RPBE//rev-vdW-DF2 predicts that layer of F adatoms on the (110) surface of RuAl with mixed Al-Ru termination (1.01 nm² cell) (remark: not checked against measurements) has an adsorbate formation energy averaged over the layer, 1.0 nm⁻², with the chemical potential set by F2(g) of -3.20 eV, an adsorbate formation energy averaged over the layer, 3.9 nm⁻², with the chemical potential set by F2(g) of -3.24 eV, an adsorbate formation energy averaged over the layer, 5.9 nm⁻², with the chemical potential set by F2(g) of -3.26 eV, an adsorbate formation energy averaged over the layer, 7.9 nm⁻², with the chemical potential set by F2(g) of -3.22 eV and an adsorbate formation energy averaged over the layer, 9.9 nm⁻², with the chemical potential set by F2(g) of -3.18 eV.
r2SCAN predicts that an O atom (bonded to 2 In and 2 Zn; 2.86 Å from the defect) at an O vacancy holding two H (charge +2; as one H on metal and a hydroxyl; the missing O was bonded to 4 Zn; nearest metals Zn at 1.9 Å, Zn at 1.9 Å, Zn at 2.0 Å, Zn at 2.0 Å and Ga at 3.6 Å) in In-Ga-Zn oxide (amorphous, 5:1:6 metal atomic ratio) (remark: not checked against measurements; a learned potential made the glass; without the cell's charged background, about 0.2 eV higher per unit of positive charge; with the core hole its sign may differ) has an O 1s binding energy shift without final-state effects, relative to the O average in the defect-free film of 0.45 eV and an initial-state O 1s core-level binding energy shift relative to the same atom in the defect-free structure of 0.18 eV.